Computed values

At the DFT-r2SCAN level, an In atom (bonded to 6 O; 3.66 Å from the defect) at an O vacancy holding one H (charge +1; as H on metal; the missing O was bonded to 1 In, 2 Ga and 1 Zn; nearest metals Ga at 1.8 Å, Zn at 2.1 Å, In at 2.3 Å, Ga at 2.3 Å and Ga at 3.4 Å) in amorphous InGaZnO4 (remark: not checked against measurements; a learned potential made the glass; without the cell's charged background, about 0.2 eV higher per unit of positive charge; with the core hole its sign may differ) shows an initial-state In 1s binding-energy shift (relative to its element's mean in the defect-free film) of -0.14 eV and an initial-state In 1s binding-energy shift (relative to the same atom without the defect) of -0.03 eV.